Within PBEsol + transition-state theory with r2SCAN vibrations, Ni_i in Al3Ni (Pnma) (remark: the same calculation in r2SCAN missed its lab check on diffusion in compounds) is found to have a lg D of the migrating defect in the [001] direction (c axis), D in cm² s⁻¹, 300 °C of -13.5.
Within RPBE + transition-state theory with r2SCAN vibrations, the Ti atom adsorbed on the Si/Ti-terminated (001) surface of C49 TiSi2 (ideal cut) (remark: the same calculation in r2SCAN missed its lab check on pure metals' adatoms; its lowest form is Ti on Si's site plus Si adatom; uses lower magnetic states in which it wasn't relaxed; this ideal face wouldn't be stable in equilibrium) is found to have a log10 D of the defect itself, not weighted by its concentration, in cm²/s at 300 °C along [100] of -12.7, a log₁₀ δD (surface mass transport, cm³/s, 100 °C, along [100], stoichiometric) of -45.0, a log₁₀ δD (surface mass transport, cm³/s, 300 °C, along [100], stoichiometric) of -32.4 and a log₁₀ δD (surface mass transport, cm³/s, 400 °C, along [100], stoichiometric) of -28.9.
Within RPBE + transition-state theory with r2SCAN vibrations, the Al vacancy on Al-terminated L12 Al3Lu(110) (ideal cut, lowest-energy termination) (remark: the same calculation in r2SCAN missed its lab check on pure metals' adatoms; a lower path may exist; this ideal face wouldn't be stable in equilibrium) is found to have a log₁₀(D_⊥ / cm² s⁻¹) of the defect at 300 °C, perpendicular to [001] of -14.1, a base-10 logarithm of the surface mass-transport coefficient δD in cm³ s⁻¹ across [001] at 100 °C, stoichiometric material of -30.9, a base-10 logarithm of the surface mass-transport coefficient δD in cm³ s⁻¹ across [001] at 300 °C, stoichiometric material of -23.4 and a base-10 logarithm of the surface mass-transport coefficient δD in cm³ s⁻¹ across [001] at 400 °C, stoichiometric material of -21.3.
an isolated Ta adatom on C40-type TaSi2(10-11) with Si termination (top atoms shifted to the lowest form found in the cut's own cell) was studied in RPBE + transition-state theory with r2SCAN vibrations (remark: the same calculation in r2SCAN missed its lab check on pure metals' adatoms; its lowest form is Ta on Si's site plus Si adatom; a lower path may exist), where its log10 D of the defect itself, not weighted by its concentration, in cm²/s at 300 °C along [010] equals -15.7, its log₁₀ δD (surface mass transport, cm³/s, 100 °C, along [010], stoichiometric) equals -49.3, its log₁₀ δD (surface mass transport, cm³/s, 300 °C, along [010], stoichiometric) equals -35.9 and its log₁₀ δD (surface mass transport, cm³/s, 400 °C, along [010], stoichiometric) equals -32.1.
Within r2SCAN + transition-state theory with r2SCAN vibrations, the Rh vacancy on the Si-terminated (011) surface of MnP-type RhSi (ideal cut, lowest-energy termination) (remark: this method missed its lab check on pure metals' adatoms; a lower path may exist) is found to have a log₁₀(D_⊥ / cm² s⁻¹) of the defect at 300 °C, perpendicular to [100] of -19.3, a base-10 logarithm of the surface mass-transport coefficient δD in cm³ s⁻¹ across [100] at 100 °C, stoichiometric material of -55.8, a base-10 logarithm of the surface mass-transport coefficient δD in cm³ s⁻¹ across [100] at 300 °C, stoichiometric material of -39.1 and a base-10 logarithm of the surface mass-transport coefficient δD in cm³ s⁻¹ across [100] at 400 °C, stoichiometric material of -34.5.
Within PBEsol + transition-state theory with r2SCAN vibrations, Al vacancy in Al2Ti (Cmmm) (with the a axis shorter than b) (remark: the same calculation in r2SCAN missed its lab check on diffusion in compounds) is found to have a log10 D_d ∥ a (defect diffusivity in cm²/s, T = 300 °C) of -11.0.
Within PBEsol + transition-state theory with r2SCAN vibrations, Al vacancy in Ni5Al3 (Cmmm) (with the a axis shorter than b) (remark: the same calculation in r2SCAN missed its lab check on diffusion in compounds; a lower path may exist) is found to have a log10 D_d ∥ a (defect diffusivity in cm²/s, T = 300 °C) of -22.0.
Within r2SCAN + transition-state theory with r2SCAN vibrations, the Al adatom on Al/Nb-terminated D022 Al3Nb(112) (ideal cut) (remark: this method missed its lab check on pure metals' adatoms; uses lower magnetic states in which it wasn't relaxed) is found to have a log₁₀(D_⊥ / cm² s⁻¹) of the defect at 300 °C, perpendicular to [11-1] of -5.6, a base-10 logarithm of the surface mass-transport coefficient δD in cm³ s⁻¹ across [11-1] at 100 °C, stoichiometric material of -25.6, a base-10 logarithm of the surface mass-transport coefficient δD in cm³ s⁻¹ across [11-1] at 300 °C, stoichiometric material of -20.1 and a base-10 logarithm of the surface mass-transport coefficient δD in cm³ s⁻¹ across [11-1] at 400 °C, stoichiometric material of -18.5.
Within r2SCAN + transition-state theory with r2SCAN vibrations, Pt on Al's site paired with one Al vacancy in PtAl2 (Fm-3m) (remark: this method missed its lab check on diffusion in compounds; its lowest form is 2 × Al vacancy plus Pt interstitial; a lower path may exist) is found to have a base-10 logarithm of the defect diffusivity in cm²/s at 300 °C of -16.1.
Within RPBE + transition-state theory with r2SCAN vibrations, the silicon vacancy defect on the (011)-oriented surface of MnP-type PdSi terminated by Si atoms (ideal cut, lowest-energy termination) (remark: the same calculation in r2SCAN missed its lab check on pure metals' adatoms; this ideal face wouldn't be stable in equilibrium) is found to have a log₁₀(D_⊥ / cm² s⁻¹) of the defect at 300 °C, perpendicular to [100] of -11.1, a base-10 logarithm of the surface mass-transport coefficient δD in cm³ s⁻¹ across [100] at 100 °C, stoichiometric material of -27.8, a base-10 logarithm of the surface mass-transport coefficient δD in cm³ s⁻¹ across [100] at 300 °C, stoichiometric material of -21.7 and a base-10 logarithm of the surface mass-transport coefficient δD in cm³ s⁻¹ across [100] at 400 °C, stoichiometric material of -20.0.
the Ru vacancy on the Al/Ru-terminated (112) surface of Os2Al3-type Ru2Al3 (ideal cut, lowest-energy termination) was studied in r2SCAN + transition-state theory with r2SCAN vibrations (remark: this method missed its lab check on pure metals' adatoms; uses lower magnetic states in which it wasn't relaxed; this ideal face wouldn't be stable in equilibrium), where its log10 D of the defect itself, not weighted by its concentration, in cm²/s at 300 °C along [-110] equals -21.3.
Within r2SCAN + transition-state theory with r2SCAN vibrations, v_Si in CaSi (Cmcm) (remark: this method missed its lab check on diffusion in compounds; uses lower magnetic states in which it wasn't relaxed) is found to have a lg D of the migrating defect in the [001] direction (c axis), D in cm² s⁻¹, 300 °C of -8.7.